H_i close to the Si(111)–SiO2 boundary, 0.1 Å into the amorphous SiO2 from interface 1, bonded to 2 Si at charge +1, bonded to 1 Si at charge -1; TASK (remark: one site in one model; a metastable level in HSE06; the same calculation in HSE06 missed its lab check); transition level above valence band of Si (+1/0): 0.44 eV; transition level above valence band of Si (0/-1): 0.48 eV
H_i close to the Si(001)–HfSiO4 boundary, 0.1 Å into the Si from interface 2, the lower (001) face of Si against HfSiO4, bonded to 1 O at charge +1, bonded to 1 Si at charge -1; TASK (remark: one site in one model; its rebonding leaves an atom further out short of a bond; the same calculation in HSE06 missed its lab check); transition level above valence band of Si (+1/-1): 0.44 eV